Simulation summary

## OH-terminated α-cristobalite SiO₂(101) bearing 4.9 single Si–OH groups per square nanometer, Cl atom (in Cl3HMoO2; bonded to Mo; accepting 2 H bonds from O; one of 2 alike) of the adsorbed product of the step O-MoCl4* + H2O2 → O-MoCl3(OOH)* + HCl (earlier: MoCl5 binds at O-H and loses Cl as HCl), surface coverage 0.61 nm⁻²
PBEsol ΔSCF on r2SCAN+rVV10 geometries results
remark: not checked against measurements; the product may have lower forms
core-level Cl 2p3/2 binding-energy shift (relative to Cl bonded to H in gaseous HCl): -2.78 eV

## monoclinic ZrO2 (P21/c), Cl on O's site next to Sc on Zr's site, charge +1, spin 1/2, on the O site with 3 Zr at a mean 2.09 Å, about C1 symmetry, nucleus: Cl with 3 O at 2.40 to 2.73 Å, 1 Sc at 2.41 Å and 3 Zr at 2.54 to 3.09 Å, part of the defect, 2.4 Å from the atom with the most spin
DFT-HSE06 results
remark: this charge is never the stable one; the isotropic part lacks core polarization; in a test radical the isotropic part was over 25% off the all-electron value
principal ³⁵Cl hyperfine value (smallest in size): 43.3 MHz
principal ³⁵Cl hyperfine value (middle in size): 43.4 MHz
principal ³⁵Cl hyperfine value (largest in size): 112 MHz

## clean AlN(10-10) with adsorbed Si₂Cl₆, adsorbed without dissociation, 1.08/nm²
ωB97M-V//r2SCAN+rVV10 results
remark: not checked against measurements; at best metastable, as a reacted form is lower in r2SCAN+rVV10
adsorption energy (negative if bound): -1.26 eV

## bare Si(100), with buckled dimers (p(2×2)), one impact of a neutral 25 eV Br atom, incident along the normal, on a line that passes 1.79 Å from Si at the top and 0.84 Å from Si 1.4 Å below the top, slab at 0 K, depths below the host's highest atom, negative above it
r2SCAN molecular dynamics results
remark: one trajectory, not a mean
distance from the projectile to its nearest atom (at 41.1 fs): 1.91 Å
distance from the projectile to its nearest atom (at 50.6 fs): 1.87 Å
distance from the projectile to its nearest atom (at 166.2 fs): 2.40 Å
distance from the projectile to its nearest atom (at 361.2 fs): 2.89 Å
distance from the projectile to its nearest atom (at 511.2 fs): 2.64 Å
distance from the projectile to its nearest atom (at 694.2 fs): 2.29 Å

## indium zinc oxide (amorphous, 1 In per 2 Zn), Zn atom (bonded to 4 O at 1.90 to 2.02 Å), quenched sample no. 6, free of defects
DFT-r2SCAN results
remark: such values missed their lab check; a learned potential made the glass
quadrupole coupling C_Q of ⁶⁷Zn: 21.6 MHz
field-gradient asymmetry η: 0.56

## monoclinic HfO2 (P21/c), vacancy of Hf next to interstitial H, net spin 0 μB at charge +1 and 1 μB at charge 0, in a metastable form at charge 0
DD-r2SCAN + one-dimensional multiphonon theory with HSE06 coupling results
remark: a lower electronic state was found; the carrier changes its orbital on the way; one vibration describes it poorly; the host also self-traps holes; near or past the s-wave limit, so it only shows fast capture; such values missed their lab check badly, and real capture can be far faster
direct multiphonon capture cross-section at 300 K (hole capture at charge 0): 1.6e-14 cm²

## Ga₃AlP₄ (#215), Nb incorporated on the Ga sublattice, chemically ordered alloy
DFT-HSE06 results
distance from the Nb atom to its nearest neighbour, P (charge -1): 2.44 Å
displacement of the Nb atom from the lattice site (charge -1): 0.15 Å

## HfSiO₄ (hafnium silicate) (#141), B–Si complex (B(Si)–Si(Hf)), charge -2, spin 1/2, about Cs symmetry, nucleus: Hf with 8 O at 2.10 to 2.32 Å, 3.34 Å from the atom with the most spin, mean of 2 alike
DD-PBE0 on HSE06 geometries results
remark: the isotropic part lacks core polarization
isotropic ¹⁷⁷Hf hyperfine coupling a: -2.18 MHz
axial ¹⁷⁷Hf hyperfine coupling b (A∥ = a + 2b): -0.07 MHz

## Zn₂SnO₄ (P₄₁₂₂) doped to 3.1×10²¹ cm⁻³ with Zr on the Zn sublattice (12.5% of sites), neutral dopants in a periodic supercell, site with 4 O neighbours, lattice fixed at the undoped host's r2SCAN values, site symmetry 1
DFT-r2SCAN results
remark: not checked against measurements; the host is distorted throughout the cell; another form is close in energy, and other methods may prefer it
mean nearest-neighbor distance of Zr: 2.185 Å
shortest nearest-neighbor distance of Zr: 1.975 Å
longest nearest-neighbor distance of Zr: 2.690 Å
displacement of Zr from the lattice site: 0.82 Å
mean nearest-neighbor distance of the replaced atom in the undoped host: 1.994 Å
mean linear lattice strain if the cell were freed: 1.199 %

## amorphous Ga2O3, O atom (neighbours Ga at 1.87 Å (which has 4 O), Ga at 1.91 Å (4 O), Ga at 1.92 Å (3 O); 3.22 Å from the defect) at an O vacancy (charge 0; the missing O was bonded to 3 Ga; nearest metals Ga at 1.4 Å, Ga at 1.7 Å, Ga at 2.5 Å, Ga at 3.3 Å and Ga at 3.4 Å)
r2SCAN with a full core hole results
remark: such values missed their lab check; a learned potential made the glass
shift of the onset of the O K-edge absorption (relative to the same atom without the defect): -0.59 eV
shift of the centroid of the O K-edge absorption (relative to the same atom without the defect): 0.02 eV

## gas-phase ion-pair formation e⁻ + AlCl2(iPr-amd) → AlCl(iPr-amd)⁺ + Cl⁻ + e⁻, iPr-amd: N,N'-diisopropylacetamidinato
B2GP-PLYP-D3(BJ)//ωB97X-D3(BJ) results
remark: not checked against measurements
thermochemical threshold energy at 0 K: 7.19 eV

## zinc-blende gallium antimonide (#216), I incorporated on the Sb sublattice
DD-RSH-CAM results
distance from the I atom to its nearest neighbour, Ga (charge 0): 2.74 Å
displacement of the I atom from the lattice site (charge 0): 1.01 Å
distance from the I atom to its nearest neighbour, Ga (charge -2): 2.69 Å
displacement of the I atom from the lattice site (charge -2): 1.58 Å